Computed values

Calculations on the (102) facet of KGaSb4 [Pnma] with r²SCAN+rVV10 (remark: perhaps lowered by a distortion) yield a surface energy of 0.6 J/m2.

Calculations on the (110) surface of TaVTc2 [Fm-3m] with DFT (r2SCAN) yield a surface energy of 3.1 J/m2.

Calculations on the (112) facet of GaGe6As [I-42m] with DFT (r2SCAN) (remark: may be polar) yield a surface energy of 1.0 J/m2.

With DFT (r2SCAN), we obtain for the (310) surface of Ni3Ge4 [C2/m] (no spin) a surface energy of 1.2 J/m2.

With DFT (r2SCAN), we obtain for the (010) facet of TiW [Cmmm] a surface energy of 2.6 J/m2.

Calculations on the (010) facet of Cs3AsTe4 [Pnma] with r²SCAN+rVV10 yield a surface energy of 0.2 J/m2.

With DFT (r2SCAN), we obtain for the (10-10) surface of Sc3B5C [P-62m] a surface energy of 2.8 J/m2.

Calculations on the (010) facet of TlSbSeS [P-1] with r²SCAN+rVV10 yield a surface energy of 0.2 J/m2.

With DFT (r2SCAN), we obtain for the (210) facet of ScCo2In [Fm-3m] a surface energy of 1.8 J/m2.

Calculations on the (100) facet of ScAlO3 [C2/m] with DFT (r2SCAN) yield a surface energy of 0.7 J/m2.

Calculations on the (100) facet of Ag2Hg2GaAsSe6 [Cm] with r²SCAN+rVV10 yield a surface energy of 0.4 J/m2.

With r²SCAN+rVV10, we obtain for the (0001) facet of K2Pt3HfS6 [R-3m] a surface energy of 0.3 J/m2.

Calculations on the (111) facet of LiZr3TaN6 [C2] with DFT (r2SCAN) yield a surface energy of 1.4 J/m2.

With DFT (r2SCAN), we obtain for the (113) surface of HfZrIr2Sb2 [P-4m2] a surface energy of 1.9 J/m2.

With DFT (r2SCAN), we obtain for the (11-20) facet of LiTl2CrF6 [P-3m1] a surface energy of 0.3 J/m2.

Calculations on the (11-1) surface of YThB5 [Pc] with DFT (r2SCAN) yield a surface energy of 1.5 J/m2.